DFT results

When tetragonal MgCdBe2Te4 (space group I-4) is calculated with r²SCAN+rVV10, the E_f is -0.59 eV per atom. We ran DFT (r2SCAN) on trigonal Al8Sn5N8 (space group P3m1) and found that its atomic volume is 14.3 Å3/atom. When monoclinic Cs4Na2Li2Cu2Ga2Se5S3 (space group C2) is calculated with HSEsol, the theoretical energy band gap is 2.67 eV. We ran r²SCAN+U on triclinic NaLiCa2Mn2V4(PO4)6 (space group P1) and found that its density is 3.64 g/cc and its decomposition energy ΔE_d (compound minus competing phases) is 19 meV/atom. We ran r²SCAN+D4 on monoclinic LuGeSe3 (space group P21/c) and found that its density is 7.21 g/cc and its decomposition energy ΔE_d (compound minus competing phases) is 119 meV/atom. When triclinic Ti8Ge16O47Se (space group P1) is calculated with hybrid DFT (HSE06), the E_f is -2.13 eV per atom. We ran hybrid DFT (HSE06) on LiCd2Zn2AlS6 (space group P1) and found that its theoretical lowest direct bandgap is 3.33 eV. When the (331) surface of SrCaNi4 (space group F-43m) is calculated with DFT (r2SCAN), the γ_surf is 1.01 J m-2. We ran DFT (r2SCAN) on orthorhombic Ra2GeO4 (space group Pnma) and found that its modulus of rigidity (G) is 23 GPa and its E-modulus is 62 GPa. When monoclinic TiRh3Al2 (space group C2/m) is calculated with DFT (r2SCAN), the atomic volume is 13.8 Å3/atom. We ran hybrid DFT (HSE06) on tetragonal LaN (space group P4/nmm) and found that its theoretical energy band gap is 0.71 eV. When VMoAl3Si (space group Pc) is calculated with DFT (PBEsol), the modulus of rigidity (G) is 58 GPa and the E-modulus is 153 GPa. We ran DFT (r2SCAN) on monoclinic CuNi14CoTh16N32 (space group Cm) (remark: the magnetic order is undecided) and found that its net spin moment is 0.04 μ_B/atom. When the rhombohedral NiZr2N2Se2 (10-11) surface (space group R-3m) is calculated with DFT (r2SCAN), the γ_surf is 0.96 J m-2. When the hexagonal NaSc2Al7C7 (0001) surface (space group P-6m2) is calculated with DFT (r2SCAN), the ionisation energy is 1.76 eV. We ran DFT (r2SCAN) on Rb2Lu2Ti3O10 (space group P21/c) and found that its weighted surface energy of the Wulff shape is 0.28 J m-2, its largest {hkl} Wulff area fraction is 80 %, its equilibrium morphology flatness is 6.98, its elongation of the Wulff shape is 1.1 and its formation energy of a 5 nm nanoparticle is -3.208 eV per atom.